DFT results

1. In₃Ag₂Co₂Sb₃ in P3m1, -1.2% uniaxial strain along [1-100]: DFT-r2SCAN volume 21.2 Å^3/atom
2. VNi₅ in F-43m: DFT-PBEsol mean density of states in a window of roughly ±0.2 eV centred on E_F 0.820 states/eV per atom
3. ordered Ta₀.₅Nb₀.₅Te₂ in R3m: SCAN+rVV10 mean density of states in a window of roughly ±0.2 eV centred on E_F 0.695 states/eV per atom
4. L12 AgCu₃, on the lattice of PdCu3: DFT-PBEsol (remark: doubtful: the k-mesh, or the interpolation on it, may be too coarse) mean density of states in a window of roughly ±0.2 eV centred on E_F 0.323 states/eV per atom, average Fermi velocity 8.836 10⁵ m/s
5. Cs₂LiCrF₆ in P-3m1: SevenNet-l3i5 (machine-learned potential) Voigt–Reuss–Hill shear modulus 6.89 GPa, Hill Young's modulus E_H 18.64 GPa, elastic stiffness coefficient c11 36.77 GPa, elastic stiffness coefficient c12 15.58 GPa, elastic stiffness coefficient c13 5.18 GPa, elastic stiffness coefficient c33 66.53 GPa
6. SnMo2S8 in C2/m: DFT (LDA) (remark: doubtful: it includes the strain energy of another functional's geometry) ΔE_f -0.43 eV atom⁻¹
7. NaVS2 in R3m, +1% uniaxial strain along [11-20]: DFT (LDA) (remark: not the ground state) mean density of states in a window of roughly ±0.2 eV centred on E_F 1.012 states/eV per atom, average Fermi velocity 0.915 10⁵ m/s, DOS spin polarization near E_F 97.37 %, largest atomic spin magnetic moment 2.132 μ_B
8. C₆H₁₂Te₂ in P-1: DFT-r2SCAN directionally averaged hole effective mass (harmonic mean) 2.736 m₀
9. Ta3Os in Pm-3n, +1.5% uniaxial strain along [110]: BLYP mean density of states in a window of roughly ±0.2 eV centred on E_F 0.614 states/eV per atom
10. La₂Pd₃PtAgGa₃ in Cm, -3% biaxial strain in the (001) plane: DFT-PBEsol unit cell dimension a 7.930 Å, b lattice parameter 7.989 Å, cell length c 12.53 Å, density ρ 9.787 g cm⁻³, average nearest-neighbor distance 2.653 Å, min. Pt–1NN distance 2.494 Å
11. ZnMn₂TiO₆ in R3: DFT-PBEsol volume 9.9 Å^3/atom
12. InBi₄Se₇ in P-3m1, -2% biaxial strain in the (0001) plane: HSE06+D3(BJ) (remark: doubtful: the average over energy may be far from the value at the Fermi level itself, and can even change the other way) mean density of states in a window of roughly ±0.4 eV centred on E_F 0.217 states/eV per atom
13. Ca4H6BrCl in C2/m, +3% uniaxial strain along [010]: DFT-PBEsol volume 14.2 Å^3/atom
14. C2H8BrN in C2/m, on the lattice of C2H8IN: ωB97X calculated lowest direct bandgap 10.43 eV
15. Lu3Se2S in Immm: MS1 (remark: doubtful: it includes the strain energy of another functional's geometry) ΔE_f -1.66 eV atom⁻¹
16. Nb₂W₇ in P-3m1: PET-OMat-S (machine-learned potential) volume 16.6 Å^3/atom
17. cesium magnesium fluoride (CsMgF₃) in Pm-3m, started as I4/mcm: AFQMC bulk modulus B 73 GPa
18. Ca₂Mo₂NO₅ in P4/mmm: DFT-PBEsol volume 11.9 Å^3/atom
19. CsRbVF₂Br₄ in I-4m2: MS2 magnetization M 0.11 μ_B/atom
20. Fe₇Pb in I4/mmm: PET-OMat-S (machine-learned potential) ΔE_f 0.21 eV atom⁻¹
21. Mo₂VReTe₈ in Imm2, +1% biaxial strain in the (010) plane: rev-vdW-DF2 volume 25.5 Å^3/atom
22. Ba₃Al₂O₆ in I4/mmm: TASK electron effective mass 0.99 m₀
23. chalcopyrite-type zinc silicon phosphide, +0.8% biaxial strain in the (001) plane: DFT-r2SCAN calculated lowest direct bandgap 1.466 eV; vs expt.: unstrained ZnSiP2 (chalcopyrite, I-42d): smallest direct gap 2.96 eV (298 K, at Gamma)
24. BaCdTiSe₄ in P2₁/m, on the lattice of BaSrTiSe4: DFT-r2SCAN (remark: doubtful: a control may not isolate what it is meant to, or may not be quite as described) calculated lowest direct bandgap 1.618 eV